Relaxed structures from a DFT study of the aqueous cleavage of the Hf-O bond of Hf(OSiH3)2(OH)-OSiH3 (a cluster model of a silicate of Hf) by water; 3 further explicit waters, hydrolysis

They can include metastable forms and fragments. Learned potentials proposed many of the starting structures.

The reactants' complex (18 H, 1 Hf, 8 O and 3 Si atoms, singlet), relaxed in B3LYP-D4 in a continuum of water:
30
pbc="F F F"
O 1.982 1.358 0.717
Hf 1.014 -0.514 -0.206
O 1.417 -1.529 1.486
Si 0.923 -2.14 2.909
O -0.008 -1.98 -1.12
Si -0.965 -2.755 -2.178
O -0.752 0.341 0.549
Si -2.283 -0.207 0.674
O 0.547 0.895 -1.942
O -0.182 2.858 1.177
O 2.801 -0.763 -1.121
O -0.448 3.314 -1.507
H 2.697 1.775 0.211
H 2.091 -2.448 3.779
H 0.152 -3.399 2.715
H 0.05 -1.178 3.636
H -2.095 -3.424 -1.48
H -1.536 -1.814 -3.181
H -0.199 -3.798 -2.915
H -2.344 -1.502 1.406
H -3.114 0.78 1.417
H -2.904 -0.415 -0.663
H 1.232 0.994 -2.621
H 0.144 1.803 -1.801
H 1.35 2.077 0.977
H -0.519 3.213 2.013
H 3.333 -0.218 -1.714
H -0.554 1.939 1.074
H -0.453 3.34 -0.521
H -1.377 3.399 -1.771

The products' complex (18 H, 1 Hf, 8 O and 3 Si atoms, singlet), relaxed in B3LYP-D4 in a continuum of water:
30
pbc="F F F"
O -1.918 -1.649 -2.18
Hf -0.436 -0.933 -1.048
O -0.315 -2.419 0.283
Si -0.031 -3.13 1.719
O 1.153 -1.432 -2.162
Si 2.704 -1.794 -2.486
O -0.488 1.903 1.501
Si -0.357 2.354 3.052
O -1.865 0.093 0.383
O -0.787 3.23 -0.746
O -0.695 1.025 -2.151
O 0.975 0.392 0.103
H -2.409 -1.246 -2.907
H -0.469 -4.551 1.69
H -0.771 -2.437 2.809
H 1.419 -3.098 2.052
H 2.91 -1.948 -3.951
H 3.103 -3.067 -1.827
H 3.615 -0.72 -2.002
H 0.934 1.909 3.655
H -0.422 3.837 3.208
H -1.45 1.78 3.893
H -0.658 2.837 0.17
H -2.33 -0.489 1.004
H -1.426 0.842 0.937
H -0.023 3.809 -0.891
H -1.411 1.06 -2.805
H -0.715 1.902 -1.645
H 1.653 0.878 -0.391
H 0.507 1.063 0.733

A reactant or product on its own (8 H, 1 Hf, 4 O and 2 Si atoms, singlet), relaxed in B3LYP-D4 in a continuum of water:
15
pbc="F F F"
O -0.524 -0.596 2.834
Hf 0.254 0.251 1.214
O 1.566 1.573 1.904
O -1.144 1.14 0.137
Si -2.278 1.576 -0.952
O 1.135 -1.09 0.062
Si 1.825 -1.996 -1.106
H -1.117 -1.36 2.854
H 2.068 2.208 1.374
H -2.054 0.882 -2.247
H -2.228 3.043 -1.187
H -3.635 1.224 -0.457
H 3.255 -1.627 -1.275
H 1.748 -3.438 -0.752
H 1.129 -1.792 -2.404
